First-principles data

Cu2O(100) with 5.6 bridging OH per 100 Å² (model for the native oxide on copper), reaction O-H* + MoCl5 → O-MoCl4* + HCl at a full inhibitor layer of acetylacetone (enol) (bound by Hacac + OH* → C5H7O2* + H2O; 2.8 per nm²), less one molecule per cell,, A = 1.43 nm² per cell by rev-vdW-DF2//r2SCAN+rVV10 (remark: not checked against measurements) -> reaction energy between isolated reactants and isolated products -1.23 eV
the reaction AlCpCl* → AlCl* + (Cp)* on Al/Co-terminated CoAl(110) by harmonic transition-state theory on r2SCAN+rVV10//rev-vdW-DF2 (remark: the same calculation in rev-vdW-DF2 missed its lab check on barriers; the slab's lower magnetic state isn't used) -> log₁₀ of the forward rate constant kf (s⁻¹) at 200 °C 7.1, log₁₀ of the forward rate constant kf (s⁻¹) at 300 °C 8.2, log₁₀ of the forward rate constant kf (s⁻¹) at 400 °C 9.0, common logarithm of the rate constant of the back reaction in s⁻¹ per site, at 300 °C and unit coverages 10.0